Simulation summary

Q: What does r2SCAN meta-GGA give for CrMn4Al3 in P4/mmm?
A: The Cr-3d N(E_F) per eV per Cr atom is 0.45, the Mn-3d N(E_F) per eV per Mn atom is 0.69 and the Al-3p N(E_F) per eV per Al atom is 0.18.

Task: estimate the r2SCAN meta-GGA result for WC-type zirconium monotelluride.
Answer: Zr-4d N(E_F) per eV per Zr atom 0.24, Te-5s N(E_F) per eV per Te atom 0.00 and Te-5p N(E_F) per eV per Te atom 0.003

Q: What does r2SCAN meta-GGA give for GdPd2In in Fm-3m?
A: The Gd-5d N(E_F) per eV per Gd atom is 0.64, the Gd-4f N(E_F) per eV per Gd atom is 0.021, the Pd-4d N(E_F) per eV per Pd atom is 0.23, the In-5s N(E_F) per eV per In atom is 0.045 and the In-5p N(E_F) per eV per In atom is 0.68.

Q: What does r2SCAN meta-GGA give for LuPt2B in P6222?
A: The Lu-5d N(E_F) per eV per Lu atom is 0.38, the Lu-4f N(E_F) per eV per Lu atom is 0.00, the Pt-5d N(E_F) per eV per Pt atom is 0.075 and the B-2p N(E_F) per eV per B atom is 0.10.

Task: estimate the r2SCAN meta-GGA result for Eu2BN2Cl in R-3m, No. 166.
Answer: Eu-5d N(E_F) per eV per Eu atom 0.002, Eu-4f N(E_F) per eV per Eu atom 0.12, B-2p N(E_F) per eV per B atom 0.001, N-2p N(E_F) per eV per N atom 0.002 and Cl-3p N(E_F) per eV per Cl atom 0.001

Task: estimate the r²SCAN+rVV10 result for K2Cd3SnP4 in Cm, No. 8.
Answer: Cd-4d N(E_F) per eV per Cd atom 0.004, Sn-5s N(E_F) per eV per Sn atom 0.015, Sn-5p N(E_F) per eV per Sn atom 0.010 and P-3p N(E_F) per eV per P atom 0.060

Task: estimate the r2SCAN meta-GGA result for Ta3Fe5B2 in P4/mbm, No. 127.
Answer: Ta-5d N(E_F) per eV per Ta atom 0.19, Fe-3d N(E_F) per eV per Fe atom 0.38 and B-2p N(E_F) per eV per B atom 0.082

Task: estimate the r2SCAN meta-GGA result for Y2Ir3Ge5 in Cmc21.
Answer: Y-4d N(E_F) per eV per Y atom 0.36, Ir-5d N(E_F) per eV per Ir atom 0.38, Ge-4s N(E_F) per eV per Ge atom 0.039 and Ge-4p N(E_F) per eV per Ge atom 0.26

Task: estimate the r²SCAN+rVV10 result for BaPtBiSb in Cmcm, No. 63.
Answer: Ba-5d N(E_F) per eV per Ba atom 0.22, Pt-5d N(E_F) per eV per Pt atom 0.24, Bi-6s N(E_F) per eV per Bi atom 0.030, Bi-6p N(E_F) per eV per Bi atom 0.42, Sb-5s N(E_F) per eV per Sb atom 0.066 and Sb-5p N(E_F) per eV per Sb atom 0.31

Task: estimate the r2SCAN meta-GGA result for Ta2Pt in Fmmm, No. 69.
Answer: Ta-5d N(E_F) per eV per Ta atom 0.96 and Pt-5d N(E_F) per eV per Pt atom 0.31

Task: estimate the r2SCAN meta-GGA result for TiMoP2 in Imm2, No. 44.
Answer: Ti-3d N(E_F) per eV per Ti atom 0.18, Mo-4d N(E_F) per eV per Mo atom 0.21 and P-3p N(E_F) per eV per P atom 0.030

Q: What does r2SCAN meta-GGA give for HfMnRu2 in P4/mmm, No. 123?
A: The Hf-5d N(E_F) per eV per Hf atom is 0.20, the Mn-3d N(E_F) per eV per Mn atom is 0.26 and the Ru-4d N(E_F) per eV per Ru atom is 0.50.

Q: What does r2SCAN meta-GGA give for V3Mn4Fe in P4/mmm?
A: The V-3d N(E_F) per eV per V atom is 0.53, the Mn-3d N(E_F) per eV per Mn atom is 0.41 and the Fe-3d N(E_F) per eV per Fe atom is 1.11.

Q: What does r2SCAN meta-GGA give for AuCu3-type LaTl3?
A: The La-5d N(E_F) per eV per La atom is 0.75, the La-4f N(E_F) per eV per La atom is 0.11, the Tl-6s N(E_F) per eV per Tl atom is 0.059 and the Tl-6p N(E_F) per eV per Tl atom is 0.35.

Q: What does r2SCAN meta-GGA give for Ca2Pt5P2 in P4/mmm, No. 123?
A: The Ca-3d N(E_F) per eV per Ca atom is 0.11, the Pt-5d N(E_F) per eV per Pt atom is 0.27 and the P-3p N(E_F) per eV per P atom is 0.23.

Q: What does r2SCAN meta-GGA give for Sc2PdZn16 in R3m?
A: The Sc-3d N(E_F) per eV per Sc atom is 1.23, the Pd-4d N(E_F) per eV per Pd atom is 0.17 and the Zn-3d N(E_F) per eV per Zn atom is 0.008.

Task: estimate the r2SCAN meta-GGA result for ordered ScTiSb0.5As0.5 in I4mm, No. 107.
Answer: Sc-3d N(E_F) per eV per Sc atom 0.85, Ti-3d N(E_F) per eV per Ti atom 0.64, Sb-5s N(E_F) per eV per Sb atom 0.004, Sb-5p N(E_F) per eV per Sb atom 0.050, As-4s N(E_F) per eV per As atom 0.004 and As-4p N(E_F) per eV per As atom 0.044

Q: What does r2SCAN meta-GGA give for MgZr2Ni2 in P4/mbm, No. 127?
A: The Zr-4d N(E_F) per eV per Zr atom is 0.95 and the Ni-3d N(E_F) per eV per Ni atom is 0.30.

Q: What does r2SCAN meta-GGA give for Zr2Co3Ga4 in Fmmm, No. 69?
A: The Zr-4d N(E_F) per eV per Zr atom is 0.65, the Co-3d N(E_F) per eV per Co atom is 0.87, the Ga-4s N(E_F) per eV per Ga atom is 0.041 and the Ga-4p N(E_F) per eV per Ga atom is 0.26.

Task: estimate the r2SCAN meta-GGA result for Sc6AuAs2Se3 in C2/m.
Answer: Sc-3d N(E_F) per eV per Sc atom 0.73, Au-5d N(E_F) per eV per Au atom 0.051, As-4s N(E_F) per eV per As atom 0.003, As-4p N(E_F) per eV per As atom 0.057 and Se-4p N(E_F) per eV per Se atom 0.072

Task: estimate the r²SCAN+rVV10 result for AsSe in P-3m1.
Answer: As-4s N(E_F) per eV per As atom 0.001, As-4p N(E_F) per eV per As atom 0.013 and Se-4p N(E_F) per eV per Se atom 0.004

Task: estimate the r2SCAN meta-GGA result for La3Ni4Si2 in C2/m, No. 12.
Answer: La-5d N(E_F) per eV per La atom 0.78, La-4f N(E_F) per eV per La atom 0.094, Ni-3d N(E_F) per eV per Ni atom 0.60 and Si-3p N(E_F) per eV per Si atom 0.58

Task: estimate the r²SCAN+rVV10 result for Y6SbSe5 in C2/m, No. 12.
Answer: Y-4d N(E_F) per eV per Y atom 0.72, Sb-5s N(E_F) per eV per Sb atom 0.004, Sb-5p N(E_F) per eV per Sb atom 0.13 and Se-4p N(E_F) per eV per Se atom 0.066

Task: estimate the r²SCAN+rVV10 result for AgSn4Se8 in R-3m, No. 166.
Answer: Ag-4d N(E_F) per eV per Ag atom 0.037, Sn-5s N(E_F) per eV per Sn atom 0.16, Sn-5p N(E_F) per eV per Sn atom 0.020 and Se-4p N(E_F) per eV per Se atom 0.14

Q: What does r²SCAN+rVV10 give for Y6Sb3TeSe2 in C2/m, No. 12?
A: The Y-4d N(E_F) per eV per Y atom is 0.59, the Sb-5s N(E_F) per eV per Sb atom is 0.004, the Sb-5p N(E_F) per eV per Sb atom is 0.097, the Te-5s N(E_F) per eV per Te atom is 0.007, the Te-5p N(E_F) per eV per Te atom is 0.082 and the Se-4p N(E_F) per eV per Se atom is 0.058.

Task: estimate the r2SCAN meta-GGA result for Zr6CoGa2H10 in P-62c, No. 190.
Answer: Zr-4d N(E_F) per eV per Zr atom 0.38, Co-3d N(E_F) per eV per Co atom 0.37, Ga-4s N(E_F) per eV per Ga atom 0.007, Ga-4p N(E_F) per eV per Ga atom 0.085 and H-1s N(E_F) per eV per H atom 0.009

Q: What does r²SCAN+rVV10 give for RbPdSe in C2/m, No. 12?
A: The Pd-4d N(E_F) per eV per Pd atom is 0.32 and the Se-4p N(E_F) per eV per Se atom is 0.36.

Task: estimate the r2SCAN meta-GGA result for TiPdAs in Pnma, No. 62.
Answer: Ti-3d N(E_F) per eV per Ti atom 0.73, Pd-4d N(E_F) per eV per Pd atom 0.090, As-4s N(E_F) per eV per As atom 0.010 and As-4p N(E_F) per eV per As atom 0.047

Task: estimate the r2SCAN meta-GGA result for Y2TiPt9 in P4/mmm.
Answer: Y-4d N(E_F) per eV per Y atom 0.14, Ti-3d N(E_F) per eV per Ti atom 0.30 and Pt-5d N(E_F) per eV per Pt atom 0.60

Q: What does r2SCAN meta-GGA give for LaMg5Ag2 in Immm, No. 71?
A: The La-5d N(E_F) per eV per La atom is 1.56, the La-4f N(E_F) per eV per La atom is 0.12 and the Ag-4d N(E_F) per eV per Ag atom is 0.038.

Task: estimate the r2SCAN meta-GGA result for NiPdGe2 in Pmc2_1, No. 26.
Answer: Ni-3d N(E_F) per eV per Ni atom 0.32, Pd-4d N(E_F) per eV per Pd atom 0.17, Ge-4s N(E_F) per eV per Ge atom 0.062 and Ge-4p N(E_F) per eV per Ge atom 0.22

Task: estimate the r²SCAN+rVV10 result for Ba4InN in Cmcm, No. 63.
Answer: Ba-5d N(E_F) per eV per Ba atom 0.49, In-5s N(E_F) per eV per In atom 0.017, In-5p N(E_F) per eV per In atom 1.24 and N-2p N(E_F) per eV per N atom 0.12